Computed values

As1 Bi1 Ga2 Sr1 [P2/m]; r2SCAN+rVV10; density 6.16 g/cm³; energy above competing phases 76 meV/atom; cohesive energy 3.27 eV/atom; states at Fermi level 0.01 per eV per atom
Nb1 Si2 Zr1 [P-6m2]; DFT-r2SCAN; net magnetic moment 0.0 μB per atom
K4TiSiF12 [P-3m1]; DFT-r2SCAN; formation energy -3.5 eV per atom
Cr2O(SO4)2 [C2/c]; r2SCAN+U; net magnetic moment 0.0 μB per atom
Bi1 Nb2 O7 [P2]; r2SCAN+rVV10 (remark: the magnetic order is undecided); net magnetic moment 0.0 μB per atom
Cr1 O3 V1 [R32]; r2SCAN+U; shear modulus 56 GPa; Young's modulus 155 GPa
Mn2 Ta1 Ti1 [Fm-3m], double counting: fixed, bands: r2scan, kelvin: 600; r2SCAN+DMFT at 600 K with a fixed double counting; magnetic ions' share of the states at the poorer edge of the gap by DMFT, taken as 0 if there is no gap or a wide band sets it 0.00 %
Cr1 N6 Ta3 [P-1]; DFT-r2SCAN; volume 12 Å³ per atom